Computed values

We ran MS1 on As$_2$Ba$_3$O$_2$Se$_6$ (P$\bar{3}$m1, trigonal) and found that its formation energy is -1.41 eV per atom.
We ran r²SCAN on La2Cu4As3P (Amm2) and found that its formation energy is -0.78 eV per atom.
When MnO$_6$SrTe (P312, trigonal) is calculated with r²SCAN+rVV10, the largest spin moment on one atom is 2.629 μB.
We ran HISS+SOC on an atomically thin sheet of HfSSe$_3$Ti (Pm, monoclinic) (1 ML) (remark: doubtful: this k-mesh is coarse for a metal) and found that its ionization potential is 6.05 eV.
When CaGa$_6$NiPd$_3$ (P$\bar{6}$m2, hexagonal) is calculated with HSE06, the density of states within about 0.4 eV of the Fermi level is 0.289 states/eV per atom and the energy of mixing from CaPd4Ga6 and CaNi4Ga6 in the P-6m2 structure is -16.05 meV/atom.
When CuMnZr$_2$ (P4/mmm, tetragonal) is calculated with PBEsol (remark: without LO-TO splitting), the highest zone-center phonon frequency is 241 cm⁻¹.
We ran r²SCAN on neutral $\mathrm{Vac_{Sb}}$ (site 1 of 3) in Ba$_2$Cu$_3$PdSb$_4$ (P$\bar{4}$m2, tetragonal) (30-atom supercell, referenced to the pure elements) (remark: doubtful) and found that its formation energy is 0.84 eV.
When BaCs$_2$F$_2$SrTe$_2$ (P4mm, tetragonal) is calculated with r²SCAN, the volume is 33.2 Å³ per atom.
We ran HSE06 on $\mathrm{Cd_{Ag}}$ in AgS$_2$Y (P2/m, monoclinic) (1 of 8 replaced) and found that its calculated widest gap near the Fermi level is 2.701 eV and its calculated gap between filled and empty levels is 0.000 eV.
We ran r²SCAN on a HfNi$_2$Si$_2$(100) slab (P4/nmm, tetragonal) (3.7 Å thick film) (remark: doubtful) and found that its density of states within about 0.2 eV of the Fermi level is 0.622 states/eV per atom.
When a Cd$_6$S$_2$Se$_3$Te(10$\bar{1}$0) slab (P31m, trigonal) (12.9 Å thick film) is calculated with TM, the electron affinity is 4.21 eV.
We ran r²SCAN on $\mathrm{Ag_{Ti}}$ (13-fold site) in IrTi$_4$Zr (C2/m, monoclinic) (1 of 24 replaced) and found that its substitution energy is 0.66 eV.
We ran AM05 on Ge5Sb3 (Pm-3m) and found that its bulk modulus is 71 GPa.
We ran r²SCAN on Fe$_2$InNiPt$_4$ (Fmmm, orthorhombic) and found that its density of states within about 0.4 eV of the Fermi level is 0.573 states/eV per atom, its spin polarisation near the Fermi level is -49.75 %, its largest spin moment on one atom is 3.394 μB and its energy of mixing from Fe3Pt4In and Ni3Pt4In in the Pmmm structure is -35.06 meV/atom.
We ran HISS on a BaNOY(100) slab (Pca2$_1$, orthorhombic) (10.7 Å thick film) and found that its calculated smallest direct gap is 2.194 eV.
When Bi$_2$Sb$_2$Se$_3$Te$_3$ (P2/m, monoclinic) is calculated with r²SCAN (remark: doubtful: it includes the strain energy of another functional's geometry), the formation energy is -0.24 eV per atom.
When an AuC$_2$Na(110) slab (P4/mmm, tetragonal) (13.1 Å thick film) is calculated with HSE06, the calculated band gap is 2.34 eV.
When Mo$_2$Pt$_{12}$W (I4/m, tetragonal) is calculated with BEEF-vdW, the density of states within about 0.4 eV of the Fermi level is 0.878 states/eV per atom.
When $\mathrm{Al_{V}}$ in 1T-Se$_2$V (P$\bar{3}$m1, trigonal) (1 of 9 replaced) is calculated with r²SCAN+D3(BJ), the lattice constant a is 3.430 Å, the lattice constant c is 5.990 Å, the mean distance from the doped site to its 6 nearest neighbours is 2.502 Å and the change in volume per atom is 0.263 %.
When Mg$_2$SSe$_4$TeZn$_4$ (Cm, monoclinic) is calculated with LDA (remark: doubtful: it includes the strain energy of another functional's geometry), the energy of mixing from Mg2Zn4Se5Te and Mg2Zn4S5Te in the Cm structure is 4.490 meV/atom.
We ran r²SCAN on neutral $\mathrm{Vac_{Rh}}$ in Ga$_6$RhSr (P4/mmm, tetragonal) (32 atoms/cell) and found that its density of states within about 0.4 eV of the Fermi level is 0.314 states/eV per atom.
When 1T-PtSe2 (P-3m1) is calculated with HSE06+D3(BJ) (remark: doubtful: it relaxed to a cell whose proportions differ from the given one's by over 8%), the density of states within about 0.4 eV of the Fermi level is 0.180 states/eV per atom.
When the (100) surface of LaRhPdIn2 (P4/nmm) (9.1 Å film) is calculated with r²SCAN, the density of states within about 0.2 eV of the Fermi level is 0.579 states/eV per atom.
We ran PBEsol on Cs2GaH4Cl (P4/mmm) and found that its volume is 25.7 Å³ per atom.
When $\mathrm{Rh_{Zn}}$ in zincblende SeZn (1 of 16 replaced) is calculated with PBEsol, the calculated widest gap near the Fermi level is 0.296 eV and the calculated gap between filled and empty levels is 0.296 eV. Measurements on undoped SeZn (zincblende, F-43m) find a band gap of 2.7 eV (298 K).
When ordered Mg$_{0.5}$Cd$_{0.5}$S (P$\bar{4}$m2, tetragonal) is calculated with evGW0@r²SCAN, the calculated widest gap near the Fermi level is 3.559 eV and the calculated gap between filled and empty levels is 3.559 eV.
When AgRuScY (P4mm, tetragonal) is calculated with r²SCAN, the density of states within about 0.2 eV of the Fermi level is 0.559 states/eV per atom.
We ran HSE06 on $\mathrm{Os_{Fe}}$ in Al$_3$Fe (P4$_2$/mnm, tetragonal) (1 of 8 replaced) and found that its lattice constant a is 6.244 Å, its lattice constant c is 6.315 Å, its mean distance from the doped site to its 9 nearest neighbours is 2.509 Å and its change in volume per atom is 2.108 %.
When a neutral Cr vacancy in CrAs2 (Pnn2) (36-atom cell) is calculated with SCAN+rVV10 (remark: doubtful: the moment doesn't fit the electron count, so bands are partly filled on this k-mesh), the net spin moment of the cell is 2.149 μB and the largest spin moment on one atom is 2.788 μB.
We ran PBEsol on $\mathrm{W_{Ga}}$ in rocksalt GaN (1 of 16 replaced) (remark: doubtful) and found that its substitution energy is 1.94 eV.
When $\mathrm{Fe_{Zn}}$ (site 2 of 2) in Cd$_2$MgO$_5$Zn$_2$ (Cm, monoclinic) (1 of 6 replaced) is calculated with r²SCAN, the substitution energy is 0.44 eV.
We ran rVV10 on $\mathrm{P_{S}}$ in BrLuS (Pmmn, orthorhombic) (1 of 8 replaced) and found that its calculated widest gap near the Fermi level is 1.816 eV and its calculated gap between filled and empty levels is 0.300 eV.